| Crystal | System | Method | Remark | ⁷¹Ga quadrupolar coupling constant C_Q [MHz] | EFG asymmetry parameter η |
|---|---|---|---|---|---|
| amorphous form of InGaZnO4 | Ga atom (neighbours O at 1.81, 1.85 and 1.88 Å; H at 1.60 Å; nearest metal Ga at 2.90 Å; 1.6 Å from the defect) at an O vacancy holding one H (charge +1; as H on metal; the missing O was bonded to 1 In, 2 Ga and 1 Zn; nearest metals Ga at 1.8 Å, Zn at 2.1 Å, In at 2.3 Å, Ga at 2.3 Å and Ga at 3.4 Å) | DFT (r2SCAN) | such values missed their lab check; a learned potential made the glass | 8.4 | 0.42 |